Computed values

Task: estimate the r2SCAN+rVV10 result for AlSb(110) (F-43m) with a TiO2(100) (P42/mnm) overlayer.
Answer: work of separation 1.08 J/m2, minimum distance across the interface d_min 1.79 Å and interface dipole potential 0.11 eV

Q: What does r2SCAN+rVV10 give for TaNi3(100) (Pmmn) with a LaZn5(11-21) (P6/mmm) overlayer?
A: The work of separation is 3.60 J/m2, the minimum distance across the interface d_min is 2.44 Å and the work function difference (film minus the substrate) is -1.30 eV.